First-principles data

Calculations on LiBiSiS$_{4}$ (P4/nbm) with r2SCAN+rVV10 yield a net magnetic moment of 0.00 μB per atom.

Calculations on CaSc$_{3}$V$_{2}$Mo$_{2}$C$_{8}$ (P3m1) with DFT (PBEsol) yield a bulk modulus of 215 GPa.

Calculations on Mg3VO4 (Pm-3m) (temperature: 300) with Boltzmann equation in the hybrid HSE06 (remark: without scattering by spins) yield a mean lattice thermal conductivity in HSE06 at 300 K of 44.2 W/(m K), a lattice thermal conductivity in its worst direction at 300 K by the Boltzmann equation in HSE06 of 44.25 W/(m K) and a ratio of the best direction's lattice thermal conductivity to the worst's at 300 K by the Boltzmann equation in HSE06 of 1.00.

With HSE06 hybrid DFT, we obtain for lanthanum gold bismuth antimonide (La$_{3}$Au$_{3}$BiSb$_{3}$) (C2) a volume of 26.7 Å³ per atom.

Calculations on α-molybdenum diboride (P6/mmm) with r2SCAN meta-GGA yield a shear modulus of 172 GPa and a Young's modulus of 437 GPa. When MoB2 (phase not stated) is measured, the Young's modulus is 569 GPa.

Calculations on La$_{2}$GeP$_{2}$O$_{2}$ (P$\bar{4}$m2) with r2SCANh yield a theoretical least direct gap of 0.96 eV, a theoretical band gap with spin-orbit coupling of 0.93 eV, a density of 5.32 g/cm³ and an energy above competing phases of 109 meV/atom.

Calculations on LaSbSiO$_{6}$ (P2$_{1}$/m) with HSE06 hybrid DFT yield a formation energy of -2.50 eV per atom.

With r2SCAN meta-GGA, we obtain for WMoO6 (P-1) a volume of 13.4 Å³ per atom.

Calculations on ordered In$_{0.25}$Al$_{0.75}$As (P$\bar{4}$3m) (temperature: 300) with HSE06 hybrid DFT yield a lattice thermal conductivity along c at 300 K by the Boltzmann equation in HSE06 of 31.21 W/(m K).

With r2SCAN meta-GGA, we obtain for calcium manganese tin antimonide (Ca$_{4}$Mn$_{4}$Sn$_{3}$Sb) (P4mm) a density of 4.76 g/cm³, an energy above competing phases of 38 meV/atom, a cohesive energy of 3.37 eV/atom and a states at Fermi level of 0.53 per eV per atom.

With r2SCAN+U, we obtain for PbBiCrTiO$_{6}$ (R3) a theoretical band gap of 2.28 eV.

Calculations on a (111) slab of magnesium silver gold antimonide (Mg$_{4}$Ag$_{3}$AuSb$_{4}$) (I$\bar{4}$c2) with r2SCAN+rVV10 yield a surface energy of 0.77 J/m².